According to r2SCAN meta-GGA, Au₂KAsO₄ (space group I222, no. 23) has a volume of 17.2 Å³/atom.